Calculated properties

Calculations on the neutral point defect V_S (site 2 of 5) in TaW3S5Se3 (space group Pm) (24-atom cell, chemical potentials of the pure elements) with r²SCAN+D3(BJ) yield a formation energy of 3.88 eV.
With rVV10, we obtain for the neutral point defect La_i in La2OS2 (space group Ibam) (30-atom cell, chemical potentials of the pure elements) (remark: doubtful: it includes the strain energy of another functional's geometry) a formation energy of 3.26 eV.
With PET-MAD-S 1.6+D3(BJ) (machine-learned potential), we obtain for the neutral point defect Mg_Zn (site 1 of 3) in MgZn7S8 (space group P3m1) (32-atom cell, chemical potentials of the pure elements) a formation energy of -1.22 eV.
With SevenNet-0 (machine-learned potential), we obtain for the neutral point defect V_In in a sheet of InGeS3 (30-atom cell, chemical potentials of the pure elements) a formation energy of 0.81 eV.